{"formula": "L10 MnGa", "sg": "P4/mmm", "case": "+1% biaxial strain in the (001) plane", "xc": "PBE", "net spin moment [μB per atom]": 1.24}